Calculated properties

Formula  Symmetry  System  Theory  Remark  Result
dipolar dissociation (DD) of an isolated InCl₂(OCH₂CF₃) molecule by electron impact to give InCl₂⁻ and isomerized OCH₂CF₃⁺  -  -  ωB97M-V//ωB97X-D3(BJ)  not checked against measurements  thermochemical reaction threshold ΔE(0 K) 7.62 eV
bare Mo(110)  -  ordered monolayer of the carboxylic acid C13H23F3O2 (R-COOH → RCOO* + ½ H2, R = 12,12,12-trifluorododecyl), 4.77 molecules per nm², 1 per cell  rev-vdW-DF2  not checked against measurements  bare-substrate work function 4.83 eV
low-density amorphous structure of InGaZnO₄ at 4.75 grams per cubic centimetre  -  O atom (bonded to 2 In and 2 Zn at 2.00 to 2.25 Å), no defects, quench #5  r²SCAN  such values missed their lab check; a learned potential made the glass  electric quadrupole coupling constant C_Q of the O-17 nucleus -1.91 MHz; asymmetry parameter of the nuclear quadrupole interaction 0.53
aqueous cleavage of the Si-O bond of Si(OH)2-O in the ring Si(OH)2O(Si(OH)2O) (a cluster model of strained SiO2) by HF  -  3 additional explicit H₂O, etchant at 1 mol L⁻¹, associative reaction path  DLPNO-CCSD(T)/CBS//B3LYP-D4 plus ωB97M-V/SMD solvation  this method missed its lab check  Gibbs energy change ΔG for forming the prereaction complex from the separated reactants at 25 °C 15.4 kJ/mol; G_rel of the Si–F bond-forming, H-transfer transition state TS1 (25 °C, zero at separated reactants) 33.1 kJ/mol; relative Gibbs energy of the intermediate adduct (25 °C, separated reactants taken as zero) -14.6 kJ/mol; ΔG of the product complex vs. separated reactants (25 °C) -98.0 kJ/mol
gas-phase dissociative electron attachment e⁻ + Hf(CH2tBu)Cl3 → HfCl3⁻ + CH2tBu  -  -  B2GP-PLYP-D3(BJ)//ωB97X-D3(BJ)  not checked against measurements  thermochemical reaction threshold ΔE(0 K) 1.98 eV
α-Al2O3  R-3c  Ge on Al's site next to a vacancy of Al, charge -1, spin 1/2, about C1 symmetry, nucleus: Al with 6 O at 1.91 to 1.93 Å, part of the defect, 3.75 Å from the atom with the most spin  HSE  -  ²⁷Al CQ 3.70 MHz; nuclear quadrupole coupling asymmetry η 0.13; spin density integrated over the atom's Voronoi cell 0.000 electrons
4H-silicon carbide  -  vacancy–vacancy defect pair (Va_Si–Va_C), on the hexagonal site of Si and the quasi-cubic site of C, magnetic moment 2 μB at charge 0 and 1 μB at charge -1, metastable configuration at charge -1  DD-r²SCAN  the spin is unsure; such barriers missed their lab check, and real ones can be far lower  ΔEb for e⁻ capture (Marcus), initial charge state 0 0.67 eV; Marcus activation energy for hole capture by the defect in charge state -1 2.28 eV
amorphous Si3N4 with 4.3 NH2 and 4.3 NH per nm²  -  reaction C3H7Cl2Si* + H2 → C3H8Cl2Si + H* at a full inhibitor layer of trichloro(propyl)silane (bound by Si(nPr)Cl3 + H* → SiC3H7Cl2* + HCl; 2.6 per nm²), 1.16 nm² cell  HSE06-D3(BJ)//r²SCAN+rVV10  r2SCAN+rVV10 missed its lab check on layers' densities and losses; a higher saddle may lie on the way; its edge-sharing tetrahedra may be unusually reactive; one patch of a glass that a learned potential made; the slab has a lower form  barrier height measured from the adsorbed state 2.02 eV; TS energy relative to separated reactants 1.95 eV
amorphous silicon oxycarbide with 9% C and no H (modelled as Si42C10O64)  -  one Ne atom, at one cell's bottleneck, in a ring of 10 Si, 1 C and 9 O atoms, centred 2.34 Å from the nearest atom of the undisturbed glass, closest contact Ne to O 2.43 Å  r²SCAN on r²SCAN+rVV10 geometries  not checked against measurements; the glass is a bond-switching model  activation energy of permeability (peak of the lowest-barrier path across the glass, gas-phase reference) 0.25 eV; migration barrier from the lowest-energy site to the highest saddle point on the most favorable path through the glass 0.31 eV
C54 TiSi2(001) with one adsorbed Cl atom per cell  -  157 Å² surface cell, with a the shortest axis and c the longest  PBEsol + Boltzmann transport  the same calculation in r2SCAN missed its lab check on pure metals; the bare face reconstructs in this cell  non-specularity 1 − p of electron scattering (0 if specular) 0.440; ⟨Δρ·d⟩ per surface, average over current directions, thick film 7.26 μΩ cm nm; (ρ_film − ρ0)·t/2 for a thick film with two identical surfaces, j ∥ [100] 7.23 μΩ cm nm; (ρ_film − ρ0)·t/2 for a thick film with two identical surfaces, j ∥ [010] 7.28 μΩ cm nm; diffuse scattering cross section per defect 30.5 Å²; increase in ρt over the clean surface, normalized to 1 defect per nm² 5.03 μΩ cm nm
Si–Cl cleavage reaction of SiCl₂(OH)-Cl with OH⁻ in water  -  3 additional explicit H₂O, etchant at 1 mol L⁻¹, associative reaction path  ωB97M-V/SMD//B3LYP-D4  this method missed its lab check  ΔE‡_elec(gas) contribution to ΔG‡ (25 °C) 198.8 kJ/mol; contribution of implicit solvation to the free energy of activation at 25 °C -134.0 kJ/mol; ΔZPE term of the free-energy barrier ΔG‡ at 25 °C -0.9 kJ/mol; thermal enthalpy contribution to ΔG‡ at 25 °C -3.3 kJ/mol; contribution of the entropy of activation to ΔG‡ at 25 °C (−TΔS‡) 8.1 kJ/mol
the reaction Ru(tmm)(CO)2* → Ru(CO)2* + tmm* on Ru(0001)  -  tmm: trimethylenemethane  optB88-vdW//rev-vdW-DF2  this method puts whole depositions too far uphill  reaction energy relative to isolated adsorbed species, without coadsorbate interactions -0.37 eV
aqueous-phase silicon–nitrogen bond scission by HF in silicon oxynitride modeled as the Si(OSiH₃)₂(NH₂)-NHSiH₃ cluster  -  explicit solvation by 3 further H2O, 1 mol dm⁻³ etchant, associative mechanism as an alternative to the lowest route found  ωB97M-V/C-PCM//B3LYP-D4  this method missed its lab check; ωB97M-V's Si-N barriers are far below those from measured etch rates  ΔG‡ at 25 °C (maximum rise in G from the reactants or any prior minimum) 62.9 kJ/mol
gas-phase reaction SiMe3(SiH3) → SiMe3 + SiH3  -  -  CCSD(T)//PBE0-D3(BJ)  -  enthalpy of bond dissociation at 298 K 325.8 kJ/mol
gaseous FeI2  -  name: iron diiodide  CCSD(T)//ωB97X-D3(BJ)  not checked against measurements; probably a little low, as the bonds to iodine come out too short  vertical electron affinity 2.26 eV; first VDE of the corresponding monoanion 2.28 eV
bare Ir(111)  -  adsorbed product of the step HfCl4 → HfCl3* + Cl*, coverage 0.98 per nm²  r²SCAN on r²SCAN+rVV10 geometries  the product may have lower forms  work function after adsorption 5.64 eV